Calculated properties

The band of the antisymmetric C-H stretch of CH3 bonded to N (one mode per cell) at the reacting site after the step SiMe3(NMe2) → SiMe3* + NMe2* on clean α-Al2O3(0001) surface (1.4 nm² cell) was studied in r2SCAN+rVV10 (remark: such values missed their lab check in r2SCAN+rVV10; the product may have lower forms), where its ν̃_harm equals 3045 cm-1, its anharmonic wavenumber ν̃_anh (Morse approximation) equals 2915 cm-1 and its harmonic band position after H → D exchange equals 2249 cm-1. a (100)-oriented TiO2/SnO2 superlattice in the rutile structure (2 and 1 cation planes in turn, stress-free, space group Pnn2, the ideal rutile cell's axes, single domain at 0 K and fixed strain) was studied in r2SCAN+rVV10 with PBEsol's Born charges and ε∞ (remark: this method missed its lab check; the rutile cell can't hold a distortion that may lower it; functionals disagree on how polar it is; the cell is polar, so this may be a frozen ferroelectric's response; undoped rutile TiO2 comes out much too soft), where its ⟨εs⟩ equals 89.5, its out-of-plane static relative permittivity equals 30.6, its static dielectric constant along a equals 30.6, its static relative permittivity along the b axis equals 40.9 and its c-axis static κ equals 197. Within HSE06 on r2SCAN geometries, a Ga atom (bonded to 5 O; 3.84 Å from the defect) at an O vacancy holding one H (charge +1; as H on metal; the missing O was bonded to 3 In and 1 Zn; nearest metals Zn at 1.8 Å, In at 2.1 Å, In at 2.4 Å, In at 2.5 Å and Ga at 3.6 Å) in amorphous InGaZnO4 (a-InGaZnO4) (remark: such values missed their lab check; a learned potential made the glass; the sign means little, as η is near 1) is found to have a C_Q(⁷¹Ga) of 15.6 MHz. Within r2SCAN ΔSCF on r2SCAN+rVV10 geometries, a surface Ru atom (bonded to 6 Al and 4 Ru, and to 2 F of the adsorbate; 0.1 Å above the adsorbate-free surface's top heavy atom) beside reacted CF3 (split into CF (on Ru) and 2 × F (on Al and Ru)) on bare RuAl(110) surface (coverage 1.00 per nm²) (remark: its lab check passed, but had no case like this; other products may be lower) is found to have a XPS chemical shift of Ru 3d5/2 from the substrate component of -0.11 eV, a Ru 3d5/2 BE shift from the substrate line (initial-state part only) of 0.15 eV and a final-state component of the Ru 3d5/2 CLS (referenced to the substrate line) of -0.26 eV. Rh3Pb2S2 in R-3m (r2SCAN structure) was studied in DFT (PBEsol), where its a-axis ρ₀λ figure of merit in the constant-mean-free-path approximation equals 20.9 ×10⁻¹⁶ Ω m², its ρλ along the c axis at constant λ equals 22.6 ×10⁻¹⁶ Ω m² and its ρ0λ from the directionally averaged conductivity in the constant-mean-free-path approximation equals 21.4 ×10⁻¹⁶ Ω m². The CTB on (111) in BAs in F-43m, cubic (a rotation twin, with 10×10²⁰ free holes per cm³) was studied in LDA on r2SCAN geometries (remark: not checked against measurements), where its planar fault energy equals -1.8 mJ/m². Within DFT (PBEsol), Zr-doped CaTiO3 perovskite (1 Zr replacing Ti per 8 f.u.) (stress-free, space group P1, pseudocubic axes a ≤ b ≤ c) (remark: not checked against measurements; includes local shifts around the defects) is found to have an average polar displacement of Ti along a of 0.001 Å, an average polar displacement of Ti along b of 0.048 Å and a c component of the average Ti polar displacement of 0.052 Å. Within RPBE//rev-vdW-DF2, the bond scission of adsorbed SiICH3 that gives CH3* and SiI* on the Si-terminated (110) surface of Mo3Si is found to have an activation barrier relative to the adsorbed reactant of 1.53 eV. Within LAK with a full core hole on r2SCAN geometries, an O atom (neighbours In at 2.04 Å (which has 5 O), In at 2.14 Å (5 O), In at 2.17 Å (6 O)) in amorphous oxide with a metal composition of In:Ga:Zn = 10:1:1 (defect-free, quenched sample 4, 1 eV broadening, energy scale calibrated to ZnO's measured peak) (remark: such values missed their lab check; a learned potential made the glass) is found to have a rising-edge energy at 0.25 Mb in the O K-edge absorption spectrum of 530.83 eV, a spectral centroid Ec of the oxygen K-edge absorption in the range 528 to 548 eV of 538.38 eV, an oxygen K-edge absorption peak energy (1st of 3 peaks) of 532.3 eV, a hν at the 2nd of 3 O K-edge absorption maxima of 540.7 eV and an O K-edge absorption peak energy (3rd of 3 peaks) of 547.0 eV. Within r2SCAN + T-matrix and Boltzmann transport, a Ni dopant on a Zn site in wurtzite ZnO in P6_3mc, hexagonal (charge +1, 3 unpaired electrons, no free-carrier scattering, 1e20 defects/cm³, averaged over directions) (remark: this method missed its lab check on dopants that give free carriers; the defect's scattering is probably a little low; leaves out scattering by the defect's spin or reorientation) is found to have a lattice thermal conductivity suppression (1 − κL/κL,0) at 300 K of 7.9 % and an increase in thermal resistivity at 300 K of 1.8 m K/kW. Within r2SCAN-D4//ωB97X-D3(BJ), the gas-phase ion-pair formation e⁻ + nHexNH2 → CH3CH2CH2CH2CH2⁻ + CH2NH2⁺ + e⁻ (parent molecule: hexylamine) (remark: not checked against measurements) is found to have a 0 K thermochemical threshold energy of 9.72 eV. Within optB88-vdW//rev-vdW-DF2, adsorbed CHC on Ru(0001) with preadsorbed CN at 3.9 per nm² (1.02 nm² cell) (remark: the same calculation in rev-vdW-DF2 missed its lab check on clean surfaces) is found to have a ΔE_form (ref. CH4(g) and H2(g)) of 2.49 eV and a change in adsorption energy relative to the clean surface (positive = weaker binding) of 0.52 eV. gaseous LaCl2(NMe2) (name: dichloro(dimethylamido)lanthanum) was studied in ωB97X-D3(BJ), where its La(center)–Cl(ligand) distance equals 2.634 Å, its distance between the lanthanum and nitrogen atoms equals 2.236 Å, its Cl–La–Cl interatomic angle equals 128 degrees, its Cl-La-N bond angle (min.) equals 115 degrees and its max. bond angle Cl-La-N equals 116 degrees. Within detailed balance with unit sticking on rev-vdW-DF2, cyclo[CH2CH2CH2CH2CHCH] adsorbed on the mixed Ru/Si-terminated (110) surface of CsCl-type RuSi (remark: this method missed its lab check on binding energies) is found to have a log10 of the thermal desorption rate constant k_des in s⁻¹ at 200 °C of 7.9, a log10 of the thermal desorption rate constant k_des in s⁻¹ at 300 °C of 9.4 and a log10 of the thermal desorption rate constant k_des in s⁻¹ at 400 °C of 10.5. Within PBEsol ΔSCF on r2SCAN+rVV10 geometries, a C atom (in CH3; bonded to 3 H, and to Si of the surface) of reacted AlMe2Cl (split into CH3AlCl (on Si) and CH3 (on Si)) on clean Si(100)-p(2×2) with buckled dimers (coverage 0.85 per nm²) (remark: not checked against measurements; other products may be lower) is found to have a C 1s CLS (reference: C bonded to 3 H and Al in AlMe2Cl gas) of -1.28 eV. Mn_Al at the (112)[1-10] symmetric tilt grain boundary in θ-CuAl2 (one solute atom per 0.83 nm²) was studied in RPBE (remark: not checked against measurements), where its E_seg at the most stable segregation site, relative to a substitutional site in bulk CuAl2 (negative if bound) equals -0.48 eV. Within LDA on r2SCAN+rVV10 geometries, a metal-ferroelectric-metal stack of (001)-oriented P4mm PbTiO3 and Pd(001) electrodes at zero bias (16 cation planes thick, ending in TiO2 below and PbO above, fcc Pd strained to fit the film, abrupt single-domain model) (remark: not checked against measurements; carriers spilled into the film in r2SCAN+rVV10, so barriers and fields reflect a pinned band edge, not the interface; such voltages were far off in lab checks, mostly with the wrong sign) is found to have a built-in voltage Vbi (top minus bottom electron barrier, D = 0) of 0.69 V. Within HSE06 on r2SCAN geometries, 4H-SiC (P63mc) with Bi on 2.08% of the Si sites (1.0×10²¹ cm⁻³) (periodic array of neutral dopants, site beside 4 C (quasi-cubic), at the undoped r2SCAN lattice, site symmetry 3m, no spin-orbit coupling) (remark: not checked against measurements; another form is close in energy, and other methods may prefer it) is found to have a doping-induced valence band edge shift (aligned at the host cores) of -0.023 eV, a spectral weight retained by the valence band edge of 96 %, a Bi-projected weight of the valence-band edge of 0.9 %, a minority-spin VBM minus majority-spin VBM of 0.013 eV, a ΔEC on doping (host-core aligned) of -0.107 eV and an unfolded spectral weight of the conduction band minimum of 94 %. the gas-phase ligand-exchange reaction TaCl5 + SiH2Cl2 → TaHCl4 + SiHCl3 was studied in transition-state theory with Eckart tunneling on r2SCAN-D4//ωB97X-D3(BJ) (remark: not checked against measurements), where its log₁₀[k∞(100 °C)/(cm³ molec⁻¹ s⁻¹)] equals -24.6, its log₁₀[k∞(200 °C)/(cm³ molec⁻¹ s⁻¹)] equals -22.6, its log₁₀[k∞(300 °C)/(cm³ molec⁻¹ s⁻¹)] equals -21.2 and its log₁₀[k∞(400 °C)/(cm³ molec⁻¹ s⁻¹)] equals -20.3. Within r2SCAN on r2SCAN+rVV10 geometries, a free-standing (112) slab of tetragonal (P42/nmc) HfO2 with 8 cation layers (indexed on a 3.6 × 3.6 × 5.2 Å cell, with 1 NH3 taken up on each face per 36 Å² cell) (remark: not checked against measurements) is found to have a parent-crystal ΔE vs. bulk monoclinic (P21/c) of 147.5 meV per cation. Within DFT (PBEsol), Ta on Ga's site in zinc-blende GaP in F-43m (neutral, 2 unpaired electrons) (remark: from a small supercell, whose images affect the defect strongly) is found to have a tantalum–phosphorus distance for the 4 closest phosphorus neighbors of 2.40 Å and a Ta–P stretching force constant for the 4 nearest P neighbors of 10.5 eV/Å². Within RPBE, a single Ni adatom on the Mo(110) surface (remark: the same calculation in r2SCAN+rVV10 missed its lab check on metal adatoms) is found to have an E_ads (vs. isolated atom, negative = bound) of -4.094 eV. Within r2SCAN+rVV10, Pca2₁ Hf0.5Zr0.5O2 with 6.25% Sc on cation sites, compensated by vacancies on 1.56% of O sites (clamped to the polar phase's (001) plane at +2% biaxial strain, in its own lowest orientation, one quasi-random Hf15Zr15Sc2O63 cell) is found to have a V per cation of 34.22 Å^3 and an average biaxial film stress σf (compressive negative) of 6.0 GPa. Within r2SCAN on r2SCAN+rVV10 geometries, the reaction Si-O + HBr → Si-Br + H-O of one molecule with one Si-O bond in organosilicate glass (SiCOH) with one methyl group to each Si (modelled as Si22C22O33H66) (mean over 3 typical bonds) (remark: the same calculation in r2SCAN+rVV10 missed its lab check on reaction energies; the glass is a bond-switching model) is found to have a net reaction energy E_rxn (reference: molecule in vacuum and empty glass matrix, negative values favorable) of 0.73 eV.